First-principles data

Crystal & Symmetry & experiment & Theory & 589 nm refractive index with excitonic contributions included \\
\hline
AgCuMg2K2Se4 & P-1, no. 2 & - & HSE06+BSE & 2.495 \\
ordered Al0.25Ga0.75SF & P3m1, no. 156 & - & HSE06+BSE & 2.156 \\
ZrSnSiGeO8 & I-4m2 & - & G0W0+BSE & 1.968 \\
yttrium orthoaluminate perovskite & - & refractive index = 1.95 (298 K, Ce-activated) & HSE06+BSE & 2.028 \\
AlGeO3 & P-31m, no. 162 & - & HSE06+BSE & 1.945 \\
ZnSiO3 (zinc metasilicate) & R3c, no. 161 & ZnSiO3 (amorphous): refractive index = 1.65 (at 589 nm) & HSE06+BSE & 1.973 \\
ZnSiN2 & I-42d & ZnSiN2 (Pna21): refractive index = 2.179 (film, at 676.4 nm, in the basal plane, TE min guided mode, assumed to be n_x) & G0W0+BSE & 2.318 \\
ordered Mg0.75Zn0.25SiN2 & C2, no. 5 & - & G0W0+BSE & 2.202 \\